First-principles data

formula; system; functional; remark; result
Mo_2/α-cristobalite SiO2(101) with 4.9 single Si–OH groups per nm²; lowest heaped or upright form; r²SCAN+rVV10; -; "minimum Mo–Mo distance within the cluster 2.01 angstrom; nearest-neighbour distance to surface O 2.42 angstrom; q_B(cluster) 0.21 e; sum of the Hirshfeld spin moments of the cluster atoms 0.3 μ_B; E_adh (vs. isolated cluster at its as-adsorbed geometry, positive if bound) 1.01 eV"
a 4-atom Mo cluster on Cu(100); lowest flat-lying form; r²SCAN+rVV10; -; "minimum Mo–Mo distance within the cluster 2.32 angstrom; nearest-neighbour distance to surface Cu 2.56 angstrom; q_B(cluster) 0.89 e; sum of the Hirshfeld spin moments of the cluster atoms 0.0 μ_B; E_adh (vs. isolated cluster at its as-adsorbed geometry, positive if bound) 9.55 eV"
2-atom Mo cluster on β-Si3N4(0001) with 6.0 Si-H and 6.0 NH per nm²; lowest form found, including any reaction with the surface; r²SCAN+rVV10; it reacts with the surface, and a lower structure may well be missing; "minimum Mo–Mo distance within the cluster 2.12 angstrom; nearest-neighbour distance to surface H 1.76 angstrom; q_B(cluster) 1.35 e; sum of the Hirshfeld spin moments of the cluster atoms 0.0 μ_B; E_adh (vs. isolated cluster at its as-adsorbed geometry, positive if bound) 2.82 eV"
a 6-atom Mo cluster on Ru(0001), with a quarter layer of O in hcp hollows (2×2); lowest flat-lying form; r²SCAN+rVV10; the slab's magnetism may be an artefact; "minimum Mo–Mo distance within the cluster 2.20 angstrom; nearest-neighbour distance to surface O 2.05 angstrom; q_B(cluster) 2.53 e; sum of the Hirshfeld spin moments of the cluster atoms 0.1 μ_B; E_adh (vs. isolated cluster at its as-adsorbed geometry, positive if bound) 15.49 eV"